Crystal & Space group & Case & Method & Remark & Cell spin magnetic moment [Bohr magnetons] & Largest local magnetic moment (spin contribution) [Bohr magnetons] \\
\hline
Hf3ZrSe5Te3 & Pm & I substituting for Se (site 2 of 5), 1 in 10 & TPSS & doubtful & 0.417 & 0.062 \\
Cd1 Mn1 Se2 & Cm & neutral H interstitial, 32-atom cell & r²SCAN+rVV10 & - & 1 & 4.317 \\
Mo1 Se2 Te2 W1 & P$\bar{6}$m2 & neutral W vacancy, 24-atom cell & rev-vdW-DF2 & doubtful & 0.455 & 0.086 \\
W2Mo2Se3Te5 & P3m1 & neutral W vacancy (next to 6 Te), 36-atom cell & GGA-PBE & doubtful & 0.236 & 0.035 \\